Calculated properties

- amorphous In-Zn oxide (In:Zn = 1:1), In atom (with a share of the trapped electrons; neighbours O at 2.08, 2.14 and 2.23 Å; nearest metal In at 2.83 Å; 1.76 Å from the defect) at an O vacancy (charge 0; the missing O was bonded to 3 In; nearest metals In at 1.8 Å, In at 1.9 Å, In at 2.7 Å, Zn at 3.0 Å and Zn at 3.3 Å): HSE06 ΔSCF on r2SCAN geometries (remark: not checked against measurements; a learned potential made the glass) In 3d core-level shift (CLS) from the mean In binding energy in the pristine film 0.07 eV
- amorphous HfO2 on amorphous InGaZn4O7, In atom (bonded to 6 O at 2.12 to 2.41 Å; 6.0 Å into the amorphous InGaZn4O7 from the interface) in a stack: r2SCAN ΔSCF on HSE06 geometries (remark: atoms' shifts narrowly missed their lab check; one small model of the interface) In 3d core-level shift with respect to the mean binding energy in the a-InGaZn4O7 interior 0.24 eV
- amorphous In-Ga-Zn-O (In:Ga:Zn = 1:3:2), In atom (with a share of the trapped electrons; neighbours O at 2.14, 2.20 and 2.23 Å; nearest metal Ga at 2.60 Å; 2.33 Å from the defect) at an O vacancy holding one H (charge -1; as H on metal; the missing O was bonded to 1 In, 1 Ga and 1 Zn; nearest metals Zn at 1.8 Å, In at 2.3 Å, Ga at 2.8 Å, Zn at 3.2 Å and Ga at 3.5 Å): r2SCAN ΔSCF (remark: not checked against measurements; a learned potential made the glass; metals trap two of the electrons, and in HSE06 such forms are almost never as stable as charge +1; includes a lasting rearrangement of the glass; without the cell's charged background, about 0.2 eV higher per unit of positive charge) In 3d core-level shift (CLS) from the mean In binding energy in the pristine film -0.18 eV
- amorphous In-Ga-Zn-O (In:Ga:Zn = 4:2:3), In atom (with a share of the trapped electrons; neighbours O at 2.10, 2.16, 2.20 and 2.56 Å; nearest metal In at 2.83 Å; 5.02 Å from the defect) at interstitial H (charge -1; as a hydroxyl; nearest metals Ga at 2.4 Å, Zn at 2.6 Å, Zn at 2.8 Å, In at 2.9 Å and Ga at 3.0 Å): r2SCAN ΔSCF (remark: not checked against measurements; a learned potential made the glass; metals trap two of the electrons, and in HSE06 such forms are almost never as stable as charge +1; without the cell's charged background, about 0.2 eV higher per unit of positive charge) In 3d core-level shift (CLS) from the mean In binding energy in the pristine film -0.23 eV
- bixbyite In2O3 in Ia-3, Hf on In's site, charge +1, on the In site with 6 O at 2.13 to 2.23 Å, atom: In with 6 O at 2.17 to 2.24 Å, 3.4 Å from the defect: r2SCAN ΔSCF (remark: such values missed their lab check, which had only other elements) ΔEB(In 3d) relative to the same site in the perfect lattice 0.45 eV, In 3d BE shift referenced to the mean over In sites in the pristine host 0.41 eV, initial-state term of ΔEB(In 3d) (defective minus perfect crystal, same site) 0.45 eV, final-state relaxation contribution to the In 3d BE shift from the perfect-lattice value at the same site 0.00 eV
- amorphous HfO2 on amorphous InGaZnO4, In atom (bonded to 4 O at 2.03 to 2.17 Å; 2.6 Å into the amorphous InGaZnO4 from the interface) in a stack: HSE06 ΔSCF (remark: atoms' shifts narrowly missed their lab check; one small model of the interface) In 3d core-level shift with respect to the mean binding energy in the a-InGaZnO4 interior 0.16 eV
- amorphous In-Ga-Zn-O (In:Ga:Zn = 5:1:3), In atom (with a share of the trapped electrons; neighbours O at 2.15, 2.18, 2.18 and 2.23 Å; nearest metal Ga at 2.99 Å; 2.12 Å from the defect) at an O vacancy (charge 0; the missing O was bonded to 2 In, 1 Ga and 1 Zn; nearest metals Ga at 1.8 Å, In at 2.1 Å, In at 2.1 Å, Zn at 2.5 Å and Ga at 3.5 Å): r2SCAN ΔSCF (remark: not checked against measurements; a learned potential made the glass) In 3d core-level shift (CLS) from the mean In binding energy in the pristine film -0.24 eV
- amorphous In-Ga-Zn oxide (In:Ga:Zn = 3:1:2), In atom (with a share of the trapped electrons; neighbours O at 2.15, 2.16, 2.22 and 2.31 Å; nearest metal In at 2.82 Å; 2.38 Å from the defect) at interstitial H (charge -1; as a hydroxyl; nearest metals Zn at 2.3 Å, In at 2.4 Å, In at 2.7 Å, In at 2.8 Å and In at 3.0 Å): HSE06 ΔSCF on r2SCAN geometries (remark: not checked against measurements; a learned potential made the glass; metals trap two of the electrons, and in HSE06 such forms are almost never as stable as charge +1; includes a lasting rearrangement of the glass; without the cell's charged background, about 0.2 eV higher per unit of positive charge) In 3d core-level shift (CLS) from the mean In binding energy in the pristine film -0.04 eV
- amorphous In-Ga-Zn-O (In:Ga:Zn = 3:2:1), In atom (with a share of the trapped electrons; neighbours O at 2.10, 2.13, 2.35 and 2.41 Å; nearest metal In at 2.89 Å; 2.85 Å from the defect) at interstitial H (charge -1; as a hydroxyl; nearest metals Zn at 2.3 Å, In at 2.5 Å, Ga at 2.6 Å, In at 2.8 Å and In at 3.4 Å): HSE06 ΔSCF on r2SCAN geometries (remark: not checked against measurements; a learned potential made the glass; it may ionize in a larger cell; metals trap two of the electrons, and in HSE06 such forms are almost never as stable as charge +1; without the cell's charged background, about 0.2 eV higher per unit of positive charge) In 3d core-level shift (CLS) from the mean In binding energy in the pristine film -0.96 eV
- amorphous InGaZnO4 (a-InGaZnO4), In atom (with a share of the trapped electrons; neighbours O at 2.13, 2.15, 2.17 and 2.22 Å; nearest metal Ga at 2.74 Å; 5.53 Å from the defect) at interstitial H (charge -1; as a hydroxyl; nearest metals Ga at 2.5 Å, Ga at 2.7 Å, In at 2.7 Å, Zn at 2.7 Å and Ga at 2.8 Å): LAK ΔSCF on r2SCAN geometries (remark: not checked against measurements; a learned potential made the glass; it may ionize in a larger cell; metals trap two of the electrons, and in HSE06 such forms are almost never as stable as charge +1; includes a lasting rearrangement of the glass; without the cell's charged background, about 0.2 eV higher per unit of positive charge) In 3d core-level shift (CLS) from the mean In binding energy in the pristine film -0.55 eV
- amorphous In-Ga-Zn-O (In:Ga:Zn = 2:1:2), In atom (neighbours O at 2.07, 2.12, 2.23 and 2.31 Å; H at 1.83 Å; nearest metal Zn at 3.17 Å; 1.83 Å from the defect) at an O vacancy holding one H (charge +1; as H on metal; the missing O was bonded to 3 In; nearest metals In at 2.1 Å, In at 2.1 Å, In at 2.6 Å, In at 3.3 Å and Zn at 3.5 Å): LAK ΔSCF on r2SCAN geometries (remark: not checked against measurements; a learned potential made the glass; without the cell's charged background, about 0.2 eV higher per unit of positive charge) In 3d core-level shift (CLS) from the mean In binding energy in the pristine film 0.16 eV
- amorphous In-Ga-Zn oxide (In:Ga:Zn = 2:1:1), In atom (neighbours O at 2.10, 2.14, 2.19 and 2.25 Å; H at 1.83 Å; nearest metal Ga at 3.17 Å; 1.83 Å from the defect) at an O vacancy holding one H (charge +1; as H on metal; the missing O was bonded to 2 In and 1 Ga; nearest metals In at 2.1 Å, In at 2.1 Å, Ga at 2.8 Å, Zn at 3.7 Å and Ga at 3.9 Å): LAK ΔSCF on r2SCAN geometries (remark: not checked against measurements; a learned potential made the glass; includes a lasting rearrangement of the glass; without the cell's charged background, about 0.2 eV higher per unit of positive charge) In 3d core-level shift (CLS) from the mean In binding energy in the pristine film 0.33 eV